Compound & System & Theory & Remark & Transition-state energy relative to that on the clean surface, both referenced to the gas phase [eV] \\
\hline
reaction Rh(CH2CHCHCH2)(Cp)* + O* → Rh(CH2CHCHCH)(Cp)* + OH* on Rh(111) precovered with 10.2 O per nm² & 1.57 nm² cell & optB88-vdW//rev-vdW-DF2 & the same calculation in rev-vdW-DF2 missed its lab check on clean surfaces' barriers; only an estimate, as no saddle converged; the clean surface's cell may differ in width; it binds differently on the clean surface & 1.99 \\
reaction Ni(tmeda)Cl2* → NiCl2* + tmeda* on Al/Ni-terminated NiAl(110) precovered with 7.3 CH3 per nm² & 1.64 nm² cell, tmeda: tetramethylethylenediamine & rev-vdW-DF2 & this method missed its lab check on clean surfaces' barriers; the clean surface's value is doubtful; DFT didn't follow the whole path; it binds differently on the clean surface & 0.82 \\
Ru(CH$_2$CHCHCH$_2$)(CO)$_3$* → Ru(CH$_2$CHCHCH$_2$)(CO)$_2$* + CO* on Ru(0001) precovered with 10.1 O atoms/nm² & 1.59 nm² cell & r²SCAN+rVV10//rev-vdW-DF2 & the same calculation in rev-vdW-DF2 missed its lab check on clean surfaces' barriers; the barrier may be too high, as the path starts above the reactants' lowest state; the saddle has no imaginary mode on a rigid slab; it binds differently on the clean surface & 2.39 \\
the reaction MoOCl3* + B* → MoOCl2* + BCl* on Mo(110) precovered with 23.2 B per nm² & 1.12 nm² cell & r²SCAN+rVV10//rev-vdW-DF2 & the same calculation in rev-vdW-DF2 missed its lab check on clean surfaces' barriers; the clean surface's value is doubtful & 1.22 \\